Computed values

formula, system, functional, remark, nearest-neighbour distance from the molecule's Mo to inhibitor C [Å], height of the precursor Mo atom above the topmost heavy atom of the undisturbed layer [Å], Bader net charge of the adsorbate [e]
monoclinic HfO2(001) after amination to coverages of 3.8 nm⁻² bridging NH2 and 3.8 nm⁻² bridging OH, "MoO2Cl2 adsorbed on a full inhibitor layer of aniline (bound by aniline + NH2* → C6H6N* + NH3; 3.8 per nm²), 1.06 nm² cell", r2SCAN+rVV10, the slab has a lower form, 3.41, 0.8, -0.06